First-principles data

With transition-state theory on optB88-vdW//r2SCAN+rVV10, we obtain for the reaction [C7H8N]* + Ru(tmm)(CO)3 → [C7H8N]Ru(tmm)(CO)2* + CO (Ru(tmm)(CO)3 = tricarbonyl(trimethylenemethane)ruthenium) at a full inhibitor layer of p-toluidine (bound by toluidine → C7H8N* + ½ H2; 1.9 per nm²) on clean Ru(0001) (10 Pa gas pressure, 1.57 nm² cell) (remark: not checked against measurements; an unconfirmed saddle; with estimated vibrations) a log10 of the site-normalised net rate (s⁻¹) at 150 °C, parallel reactions not considered of -11.1, a log10 of the site-normalised net rate (s⁻¹) at 250 °C, parallel reactions not considered of -9.2 and a log10 of the site-normalised net rate (s⁻¹) at 350 °C, parallel reactions not considered of -7.9.
Calculations on the reaction HfCp(OMe)3 → Hf(C5H5)(OMe)2* + OMe* (HfCp(OMe)3 = (cyclopentadienyl)trimethoxohafnium) on disordered RuO2 layer on Ru(0001), with 3.8 OH per nm² (a model of ruthenium's native oxide) (1.57 nm² cell, gas at 10 Pa) with transition-state theory on rev-vdW-DF2//r2SCAN+rVV10 (remark: this method missed its lab check on sticking probabilities; includes a change of the surface's moments; includes a rearrangement of the surface; its electronic state is in doubt; one patch of a glass that a learned potential made; the product can fall back, so it assumes a further step that takes 1 s; the saddle may be that of another motion; with estimated vibrations) yield a log10 of the site-normalised net rate (s⁻¹) at 150 °C, parallel reactions not considered of -11.9, a log10 of the site-normalised net rate (s⁻¹) at 250 °C, parallel reactions not considered of -10.7, a log10 of the site-normalised net rate (s⁻¹) at 350 °C, parallel reactions not considered of -12.1 and a log10 of the site-normalised net rate (s⁻¹) at 450 °C, parallel reactions not considered of -13.2.
Calculations on the reaction SiMe3(NMe2) → SiMe3* + NMe2* (SiMe3(NMe2) = (dimethylamino)trimethylsilane) on bare β-Mo2N(001) (10 Pa gas pressure, 1.44 nm² cell) with transition-state theory on rev-vdW-DF2//r2SCAN+rVV10 (remark: this method missed its lab check on sticking probabilities; its electronic state is in doubt; r2SCAN+rVV10's magnetism here may be an artefact; the path was followed in a higher electronic state; the product can fall back, so it assumes a further step that takes 1 s; the slab has a lower form; with estimated vibrations) yield a log10 of the site-normalised net rate (s⁻¹) at 150 °C, parallel reactions not considered of -0.8, a log10 of the site-normalised net rate (s⁻¹) at 250 °C, parallel reactions not considered of -3.5, a log10 of the site-normalised net rate (s⁻¹) at 350 °C, parallel reactions not considered of -5.5 and a log10 of the site-normalised net rate (s⁻¹) at 450 °C, parallel reactions not considered of -7.0.
Calculations on the reaction Hf(NEtMe)4 → HfC12H32N4(H)* (in which the surface's O-H bond parts, with what it took from the surface in brackets; Hf(NEtMe)4 = tetrakis(ethylmethylamido)hafnium) at a full inhibitor layer of butanethiol (bound by BuSH + OH* → C4H9S* + H2O; 3.3 per nm²) on amorphous HfO2 surface bearing 6.7 OH groups per nm² (10 Pa gas pressure, 1.19 nm² cell) with transition-state theory on optB88-vdW//r2SCAN+rVV10 (remark: not checked against measurements; from a constrained structure, not a true saddle; one patch of a glass that a learned potential made; the product can fall back, so it assumes a further step that takes 1 s; the top may be a constrained point on the way into the layer; with estimated vibrations) yield a log10 of the site-normalised net rate (s⁻¹) at 250 °C, parallel reactions not considered of -3.3 and a log10 of the site-normalised net rate (s⁻¹) at 350 °C, parallel reactions not considered of -5.7.
With transition-state theory on r2SCAN+rVV10, we obtain for the reaction RuO4 → RuO3* + O* at a full inhibitor layer of butyl(dimethylamino)dimethylsilane (bound by SiMe2(nBu)(NMe2) → SiC8H20N* + ½ H2; 1.3 per nm²) on bare Cu(111) (1.48 nm² cell, gas at 10 Pa) (remark: not checked against measurements; the product can fall back, so it assumes a further step that takes 1 s; with estimated vibrations) a log10 of the site-normalised net rate (s⁻¹) at 150 °C, parallel reactions not considered of -10.7, a log10 of the site-normalised net rate (s⁻¹) at 250 °C, parallel reactions not considered of -8.5 and a log10 of the site-normalised net rate (s⁻¹) at 350 °C, parallel reactions not considered of -7.0.
Calculations on the reaction Hf(NMe2)4 → C8H23HfN4* + H* (by C-H scission; Hf(NMe2)4 = tetrakis(dimethylamido)hafnium) at a full inhibitor layer of butanethiol (bound by BuSH → C4H9S* + H*; 4.4 per nm²) on bare NiSi(010) surface, indexed in Pnma with b as the shortest axis (10 Pa gas pressure, 1.13 nm² cell) with transition-state theory on optB88-vdW//r2SCAN+rVV10 (remark: not checked against measurements; a product has no bond to the surface, and might desorb; assumes that the H is carried off; crowded by its periodic images; the slab has a lower form; with estimated vibrations) yield a log10 of the site-normalised net rate (s⁻¹) at 150 °C, parallel reactions not considered of -27.4, a log10 of the site-normalised net rate (s⁻¹) at 250 °C, parallel reactions not considered of -23.8 and a log10 of the site-normalised net rate (s⁻¹) at 350 °C, parallel reactions not considered of -21.2.
With transition-state theory on rev-vdW-DF2//r2SCAN+rVV10, we obtain for the reaction Mo(CO)3(cht·H)* + H2 → Mo(CO)2(cht·H)(H2)* + CO on amorphous WO3 with 4.1 OH per nm² (a model of tungsten's native oxide), carrying the product of O-H* + Mo(cht)(CO)3 → O-Mo(CO)3(cht·H)* (10 Pa gas pressure, 1.46 nm² cell) (remark: not checked against measurements; one patch of a glass that a learned potential made; the precursor's own reaction is doubtful; with estimated vibrations) a log10 of the site-normalised net rate (s⁻¹) at 150 °C, parallel reactions not considered of -12.6, a log10 of the site-normalised net rate (s⁻¹) at 250 °C, parallel reactions not considered of -9.3, a log10 of the site-normalised net rate (s⁻¹) at 350 °C, parallel reactions not considered of -7.1 and a log10 of the site-normalised net rate (s⁻¹) at 450 °C, parallel reactions not considered of -5.5.
With transition-state theory on r2SCAN+rVV10, we obtain for the reaction C6H11O* + H* → C6H12O at a full inhibitor layer of 3-hexyne (bound by hexyne + H* → C6H11*; 2.8 per nm²) on wurtzite CoO(0001) with 5.7 bridging OH per nm² (a model of cobalt's native oxide) (1.40 nm² cell) (remark: this method missed its lab check on layers' densities and losses; the saddle may be that of another motion) a log10 of the site-normalised net rate (s⁻¹) at 150 °C, parallel reactions not considered of -9.7, a log10 of the site-normalised net rate (s⁻¹) at 250 °C, parallel reactions not considered of -4.3, a log10 of the site-normalised net rate (s⁻¹) at 350 °C, parallel reactions not considered of -0.9 and a log10 of the site-normalised net rate (s⁻¹) at 450 °C, parallel reactions not considered of 1.3.
Calculations on the reaction N-H* + Hf(MeCp)2Me(OMe) → N-Hf(MeCp)2Me* + MeOH (Hf(MeCp)2Me(OMe) = methoxo(methyl)bis(methylcyclopentadienyl)hafnium) on NH2/H-terminated Si(100)-(2×1) (one of each per dimer, all NH2 on the same side of the dimer row) (10 Pa gas pressure, 1.18 nm² cell) with transition-state theory on r2SCAN+rVV10 (remark: this method missed its lab check on sticking probabilities; a lower path may exist; crowded by its periodic images; with estimated vibrations) yield a log10 of the site-normalised net rate (s⁻¹) at 150 °C, parallel reactions not considered of -8.1, a log10 of the site-normalised net rate (s⁻¹) at 250 °C, parallel reactions not considered of -7.4, a log10 of the site-normalised net rate (s⁻¹) at 350 °C, parallel reactions not considered of -6.9 and a log10 of the site-normalised net rate (s⁻¹) at 450 °C, parallel reactions not considered of -6.5.
Calculations on the reaction O-H* + MoO2Cl2 → O-MoO2Cl* + HCl at a full inhibitor layer of (dimethylamino)dimethyl(3,3,3-trifluoropropyl)silane (bound by SiMe2(C2H4CF3)(NMe2) + H* → SiC5H10F3* + C2H7N; 1.8 per nm²), less one molecule per cell, on amorphous Al2O3 surface bearing 7.2 OH groups per nm² (10 Pa gas pressure, 1.11 nm² cell) with transition-state theory on ωB97M-V//r2SCAN+rVV10 (remark: not checked against measurements; one patch of a glass that a learned potential made; the slab has a lower form; with estimated vibrations) yield a log10 of the site-normalised net rate (s⁻¹) at 250 °C, parallel reactions not considered of 3.6, a log10 of the site-normalised net rate (s⁻¹) at 400 °C, parallel reactions not considered of 3.1 and a log10 of the site-normalised net rate (s⁻¹) at 550 °C, parallel reactions not considered of 2.5.
Calculations on the reaction [C6H7N]* + Ru(tmm)(CO)3 → [C6H7N]Ru(tmm)(CO)2* + CO (Ru(tmm)(CO)3 = tricarbonyl(trimethylenemethane)ruthenium) at a full inhibitor layer of aniline (bound by aniline → aniline*; 1.8 per nm²) on clean Pt(111) (10 Pa gas pressure, 1.67 nm² cell) with transition-state theory on optB88-vdW//r2SCAN+rVV10 (remark: not checked against measurements; a spectator ligand has slipped on or left its metal; an unconfirmed saddle; the product can fall back, so it assumes a further step that takes 1 s; the separated products may be too high; with estimated vibrations) yield a log10 of the site-normalised net rate (s⁻¹) at 150 °C, parallel reactions not considered of -1.0, a log10 of the site-normalised net rate (s⁻¹) at 250 °C, parallel reactions not considered of -1.2 and a log10 of the site-normalised net rate (s⁻¹) at 350 °C, parallel reactions not considered of -1.9.
With transition-state theory on rev-vdW-DF2//r2SCAN+rVV10, we obtain for the reaction MoO2Cl2 → MoO2Cl* + Cl* at a full inhibitor layer of aniline (bound by aniline → C6H6N* + ½ H2; 3.9 per nm²) on bare cubic TaN(100), distorted (1.54 nm² cell, gas at 10 Pa) (remark: not checked against measurements; a surface atom is drawn up, over an unknown barrier; from a constrained structure, not a true saddle; its electronic state is in doubt; the adsorbed precursor is ionized, so this holds only at about one per cell; the ideal slab's distortion is peculiar to this cell; the product can fall back, so it assumes a further step that takes 1 s; the top may be a constrained point on the way into the layer; with estimated vibrations) a log10 of the site-normalised net rate (s⁻¹) at 250 °C, parallel reactions not considered of -9.2, a log10 of the site-normalised net rate (s⁻¹) at 400 °C, parallel reactions not considered of -10.5 and a log10 of the site-normalised net rate (s⁻¹) at 550 °C, parallel reactions not considered of -11.3.